| formula | symmetry | system | method | remark | result |
|---|---|---|---|---|---|
| anatase O2Ti | I4_1/amd, #141 | Ni_Ti, M_tot = 0 μ_B at q = 0, M_tot = 1 μ_B at q = -1 | HSE06 | the same atoms are lower as another defect; such barriers missed their lab check, and real ones can be far lower | Marcus-theory energy barrier to electron capture, initial charge 0 0.70 eV |
| GaP | - | Pt_Ga, M_tot = 1 μ_B at q = 0, M_tot = 0 μ_B at q = -1 | DD-r2SCAN | the spin is unsure; a lower electronic state was found; such barriers missed their lab check, and real ones can be far lower | Marcus-theory energy barrier to electron capture, initial charge 0 1.81 eV; Marcus activation energy for hole capture by the defect in charge state -1 0.76 eV |
| tetragonal O3SrTi | - | Al_Ti, M_tot = 1 μ_B at q = 0, M_tot = 0 μ_B at q = -1 | HISS | one charge is never the lowest (negative U); depends on the cell's size; may include a distortion of the host itself; from an extrapolated curve; such barriers missed their lab check, and real ones can be far lower | Marcus-theory energy barrier to electron capture, initial charge 0 0.71 eV; classical hole capture barrier at charge -1 from the configuration coordinate diagram 0.07 eV; Marcus activation energy for hole capture by the defect in charge state -1 0.07 eV |
| 4H-CSi | - | Mg_Si–Mg_Si, hexagonal and quasi-cubic Si sites, net spin 2 μB at charge 0 and 3 μB at charge -1, metastable configuration at charge -1 | HISS | the spin is unsure; may be a broken-symmetry spin state; such barriers missed their lab check, and real ones can be far lower | Marcus activation energy for hole capture by the defect in charge state -1 0.19 eV |
| HfSiO4 | I41/amd | F on O's site, net spin 0 μB at charge +1 and 1 μB at charge 0 | HSE06 | one charge is never the lowest (negative U); the carrier changes its orbital on the way; one vibration describes it poorly; from an extrapolated curve; such barriers missed their lab check, and real ones can be far lower | Marcus-theory energy barrier to electron capture, initial charge +1 0.30 eV; Marcus activation energy for hole capture by the defect in charge state 0 0.98 eV |
| sapphire (Al2O3) | - | Mo_Al, M_tot = 3 μ_B at q = 0, M_tot = 2 μ_B at q = -1 | HSE06 | the carrier changes its orbital on the way; such barriers missed their lab check, and real ones can be far lower | Marcus-theory energy barrier to electron capture, initial charge 0 0.02 eV |
| AsGa | - | Be_Ga–V_As, M_tot = 0 μ_B at q = +2, M_tot = 1 μ_B at q = +1 | r2SCAN | one charge is never the lowest (negative U); such barriers missed their lab check, and real ones can be far lower | Marcus-theory energy barrier to electron capture, initial charge +2 0.07 eV; classical hole capture barrier at charge +1 from the configuration coordinate diagram 0.02 eV; Marcus activation energy for hole capture by the defect in charge state +1 0.02 eV |
| Si | - | Ge_Si–S_Si, M_tot = 1 μ_B at q = +1, M_tot = 0 μ_B at q = 0 | DD-r2SCAN | other motions may carry the capture; such barriers missed their lab check, and real ones can be far lower | Marcus-theory energy barrier to electron capture, initial charge +1 0.17 eV |